DFT results

PET-OMat-S (machine-learned potential) gives Cs₂AuCdI (#129) (at 6 gigapascals) a volume of 33.5 Å³/atom.
AM05 gives Zr₄GaSiC₂ (#187) a volume of 16.2 Å³/atom.
HSE predicts that Pb₂HgSn₂S₅ (#166) has a volume of 24.5 Å³/atom.
PET-OMAD-S+D3(BJ) (machine-learned potential) predicts that InAlSTe (#6) (ε_biax = -1% in the (001) plane) (remark: doubtful: it relaxed to a cell whose proportions differ from the given one's by over 8%) has a volume of 23.2 Å³/atom.